First-principles data

Calculations on gaseous TiCl2(OMe)2 (name: dichlorodimethoxotitanium) with CCSD(T)//ωB97X-D3(BJ) (remark: not checked against measurements; a large triples correction) yield an anion vertical detachment energy of 2.14 eV. With ωB97M-V//ωB97X-D3(BJ), we obtain for gaseous Ir(CO)(PMe3) (name: carbonyl(trimethylphosphine)iridium) (remark: not checked against measurements; unsure, as CCSD(T) disagrees) an anion vertical detachment energy of 1.43 eV. With CCSD(T)//ωB97X-D3(BJ), we obtain for gaseous TiF4(AsH3) (name: (arsine)tetrafluorotitanium) (remark: not checked against measurements; a large triples correction) an anion vertical detachment energy of 2.78 eV. With CCSD(T)//ωB97X-D3(BJ), we obtain for gaseous CoH(chd) (name: (1,3-cyclohexadiene)hydridocobalt) (remark: not checked against measurements; a ground state's spin is unsure) an anion vertical detachment energy of 1.18 eV. With ωB97M-V//ωB97X-D3(BJ), we obtain for gaseous Cr(C6H6)(CO)3 (name: (benzene)tricarbonylchromium) (remark: not checked against measurements; the double hybrid and the other functionals disagree; the ion is at best metastable) an anion vertical detachment energy of 0.89 eV. With CCSD(T)//ωB97X-D3(BJ), we obtain for gaseous Ta(NtBu)Br (name: bromo(tert-butylimido)tantalum) (remark: not checked against measurements) an anion vertical detachment energy of 1.99 eV.